Computed values

Formula & Symmetry & Theory & Bulk modulus [GPa] \\
\hline
orthorhombic KH$_2$AsO$_4$ & - & DFT (r2SCAN) & 27 \\
LiClO4 & Pnma & DFT (r2SCAN) & 30 \\
Mn$_3$AlC & Pm$\bar{3}$m, No. 221 & DFT (r2SCAN) & 116 \\
Pd$_2$Au$_3$ & Cmcm, No. 63 & DFT (r2SCAN) & 164 \\